Simulation summary

At the PBEsol level, Ti4Al3 [P6/mmm, No. 191] shows a density of states within about 0.2 eV of the Fermi energy of 0.592 states/eV per atom.

According to TPSS, WCrB2 [Amm2, No. 38] has a density of states within about 0.2 eV of the Fermi energy of 0.550 states/eV per atom and an avg. Fermi velocity vF of 4.260 10⁵ m/s.

According to WC, Sc2O [I4_1/amd, No. 141] has a density of states within about 0.2 eV of the Fermi energy of 0.761 states/eV per atom.

At the rVV10 level, NiFeSe2 [P-4m2, No. 115] (remark: not the ground state) shows a density of states within about 0.2 eV of the Fermi energy of 0.863 states/eV per atom, an avg. Fermi velocity vF of 2.353 10⁵ m/s, a degree of spin polarisation around EF of 56.57 %, a Voigt–Reuss–Hill shear modulus of 19.86 GPa, a Hill-averaged Young's modulus of 50.45 GPa and an elastic modulus C11 of 88.98 GPa.

At the WC level, Ti3AlC [Pm-3m] (+0.75% uniaxial strain along [110]) shows a density of states within about 0.2 eV of the Fermi energy of 0.604 states/eV per atom.

At the WC level, WNb2Al [P4/mmm, No. 123] shows a density of states within about 0.2 eV of the Fermi energy of 0.739 states/eV per atom and an avg. Fermi velocity vF of 3.103 10⁵ m/s.

At the SCAN level, Sr2Pt2In [Immm, No. 71] shows a density of states within about 0.2 eV of the Fermi energy of 0.492 states/eV per atom.

According to PBEsol, HfPtGa [P63/mmc] has a density of states within about 0.2 eV of the Fermi energy of 0.509 states/eV per atom, a Voigt–Reuss–Hill shear modulus of 63.47 GPa, a Hill-averaged Young's modulus of 169.7 GPa, an elastic modulus C11 of 324.2 GPa, an elastic modulus C12 of 141.7 GPa and an elastic modulus C13 of 123.4 GPa.